Calculated properties

Ta6VFe [#47] by r²SCAN => electronic density of states near the Fermi level (within about 0.4 eV) 1.014 states/eV per atom, spin polarization P close to the Fermi level -6.55 %, largest on-site spin moment 1.407 μ_B, configurational energy (I4/mmm ordering taken as zero) -23.50 meV atom⁻¹
Ta3MoN2 [#164], P-3m1 order with 25% unlike pairs by vdW-DF-cx => electronic density of states near the Fermi level (within about 0.4 eV) 0.534 states/eV per atom
MoGa2 [#180] by r²SCAN => electronic density of states near the Fermi level (within about 0.4 eV) 0.421 states/eV per atom
Ba5SrLa2In8 [#139], +1% biaxial strain in the (100) plane by vdW-DF => electronic density of states near the Fermi level (within about 0.4 eV) 0.730 states/eV per atom
C8H8O2Te2 [P-1], at 3 GPa by r2SCAN+D3(BJ) => electronic density of states near the Fermi level (within about 0.4 eV) 0.087 states/eV per atom
Zn2Bi2O7 [#12] by PBEsol => electronic density of states near the Fermi level (within about 0.4 eV) 0.386 states/eV per atom
La2MnPt3As4 [#115], spins ferromagnetic by LAK => electronic density of states near the Fermi level (within about 0.4 eV) 0.326 states/eV per atom, spin polarization P close to the Fermi level -9.67 %, largest on-site spin moment 4.007 μ_B
Ga4Al2N3AsP2 [R3] by rMS-RPBEl => electronic density of states near the Fermi level (within about 0.4 eV) 0.073 states/eV per atom
Ir2Ni [#62] by vdW-DF-C09 => electronic density of states near the Fermi level (within about 0.4 eV) 1.379 states/eV per atom
TaSn2Pt2Se10 [P-3m1], +1.6% uniaxial strain along [1-100] by SCAN+rVV10 => electronic density of states near the Fermi level (within about 0.4 eV) 0.201 states/eV per atom
Pt8Cu3AgGa4 [#71] by PBEsol => electronic density of states near the Fermi level (within about 0.4 eV) 0.264 states/eV per atom
Hf6NO [#147] by PBEsol => electronic density of states near the Fermi level (within about 0.4 eV) 0.548 states/eV per atom, configurational energy (R-3 ordering taken as zero) 4.200 meV atom⁻¹
AgCu2Al3In [#38] by LDA => electronic density of states near the Fermi level (within about 0.4 eV) 0.364 states/eV per atom
Ti4Ir2Si3Ge [#71] by HSE12+SOC => electronic density of states near the Fermi level (within about 0.4 eV) 0.258 states/eV per atom
CoPt4Ni3Si4 [#6], -1.5% biaxial strain in the (001) plane by r²SCAN => electronic density of states near the Fermi level (within about 0.4 eV) 0.272 states/eV per atom, ΔE vs. the undeformed cell 5.314 meV atom⁻¹, average in-plane normal stress (+ tensile, − compressive) -4.465 GPa
RhMnNi2Se8 [#12], at 1 GPa by r2SCAN+rVV10 (remark: not the ground state) => electronic density of states near the Fermi level (within about 0.4 eV) 0.357 states/eV per atom, spin polarization P close to the Fermi level 7.08 %, largest on-site spin moment 3.290 μ_B
In12C2P3N [#1], +2.4% biaxial strain in the (001) plane by v2-sregTM => electronic density of states near the Fermi level (within about 0.4 eV) 0.267 states/eV per atom
trigonal iron thiogallate, spins ferromagnetic by SOGGA11 => electronic density of states near the Fermi level (within about 0.4 eV) 0.525 states/eV per atom, spin polarization P close to the Fermi level -59.18 %, largest on-site spin moment 3.334 μ_B
Zr4V2Ge5 [Ibam] by PBEsol => electronic density of states near the Fermi level (within about 0.4 eV) 0.563 states/eV per atom
TiNi6Ge6 [#191] by r2SCAN+rVV10 => electronic density of states near the Fermi level (within about 0.4 eV) 0.559 states/eV per atom, spin polarization P close to the Fermi level -3.77 %, largest on-site spin moment 0.703 μ_B
Ti2PtAl3 [#194], +3% biaxial strain in the (0001) plane by r²SCAN => electronic density of states near the Fermi level (within about 0.4 eV) 0.469 states/eV per atom, spin polarization P close to the Fermi level -14.97 %, largest on-site spin moment 1.072 μ_B
Sc2Co9Ga [#123] by PBEsol => electronic density of states near the Fermi level (within about 0.4 eV) 1.368 states/eV per atom, spin polarization P close to the Fermi level -68.77 %, arithmetic mean of the Voigt and Reuss shear moduli 49.84 GPa, VRH-averaged elastic modulus E 136.9 GPa, elastic stiffness constant C11 222.4 GPa, elastic stiffness constant C12 145.5 GPa
Sc2MnCdC [P4/mmm] by PBEsol => electronic density of states near the Fermi level (within about 0.4 eV) 0.631 states/eV per atom, largest on-site spin moment 1.714 μ_B
Pt3AuPd2Cu6 [I4mm], +3% biaxial strain in the (100) plane, other dimensions held by PBEsol (remark: doubtful: the average over energy may be far from the value at the Fermi level itself, and can even change the other way) => electronic density of states near the Fermi level (within about 0.4 eV) 0.861 states/eV per atom